Calculations on monoclinic ZrLi₂O₃ with PBE yield a volume of 10.4 A^3/atom.